Calculations on monoclinic C26H28N4O2 (P21/c, no. 14) with rVV10 yield a longest O bond length in the first coordination shell of 1.250 Å.
Calculations on M-type LuTaO4 (C2/c) (-0.5% biaxial strain in the (001) plane) with HSE06 yield a longest O bond length in the first coordination shell of 1.949 Å and a lattice strain Δd/d_0 of the (001) planes of 0.427 %.
With PBEsol, we obtain for orthorhombic Gd3RuO7 (Cmcm, no. 63) a longest O bond length in the first coordination shell of 2.318 Å.
Calculations on BiNbO4 (P-1) (+1% biaxial strain in the (010) plane) with r²SCAN yield a longest O bond length in the first coordination shell of 2.373 Å and a lattice strain Δd/d_0 of the (010) planes of -0.677 %.
Calculations on orthorhombic La2YBiO4Te2 (Amm2, no. 38) (under uniaxial strain of -3% in the [010] direction) with r²SCAN yield a longest O bond length in the first coordination shell of 2.378 Å and an average strain perpendicular to the loading direction of 0.869 %.
Calculations on monoclinic LiH3O2 (C2/m, no. 12) (-1.5% equibiaxial strain in (001)) with HSE06+D3 yield a longest O bond length in the first coordination shell of 1.004 Å and a lattice strain Δd/d_0 of the (001) planes of 1.663 %.
With r²SCAN, we obtain for monoclinic CaGe4O9 (C2, no. 5) (+0.5% equibiaxial strain in (010)) a longest O bond length in the first coordination shell of 1.922 Å and a lattice strain Δd/d_0 of the (010) planes of -0.475 %.
Calculations on GdNbO4 (C2/c) (+3% biaxial strain in the (001) plane) with PBEsol yield a longest O bond length in the first coordination shell of 1.889 Å and a lattice strain Δd/d_0 of the (001) planes of -2.856 %.
Calculations on MgZn7O8 (Cm) (+1.6% biaxial strain in the (100) plane) with r²SCAN yield a longest O bond length in the first coordination shell of 1.998 Å and a lattice strain Δd/d_0 of the (100) planes of -1.909 %.
Calculations on CuNbO3 (P21/c) (-2% biaxial strain in the (001) plane) with r²SCAN yield a longest O bond length in the first coordination shell of 2.286 Å and a lattice strain Δd/d_0 of the (001) planes of 2.678 %.
Calculations on orthorhombic CoVO4 (Cmmm, no. 65) (-2% equibiaxial strain in (100)) with r²SCAN yield a longest O bond length in the first coordination shell of 1.872 Å and a lattice strain Δd/d_0 of the (100) planes of 0.819 %.
Calculations on K2TlPO4 (Imm2) (-0.75% biaxial strain in the (001) plane) with HSE06 yield a longest O bond length in the first coordination shell of 1.551 Å and a lattice strain Δd/d_0 of the (001) planes of 0.457 %.
Calculations on triclinic C10H22MgN4O16P4 (P-1, no. 2) with rVV10 yield a longest O bond length in the first coordination shell of 1.849 Å.
With r²SCAN+rVV10, we obtain for C10HgMn2O10 (P-1) a longest O bond length in the first coordination shell of 1.148 Å.
Calculations on monoclinic KLiZnO2 (C2/m, no. 12) (under uniaxial strain of +1.2% in the [001] direction) with r²SCAN yield a longest O bond length in the first coordination shell of 2.119 Å and an average strain perpendicular to the loading direction of -0.261 %.
With r²SCAN, we obtain for orthorhombic Ca3Cu2O5 (Immm, no. 71) (-0.5% equibiaxial strain in (010)) a longest O bond length in the first coordination shell of 1.933 Å and a lattice strain Δd/d_0 of the (010) planes of 0.300 %.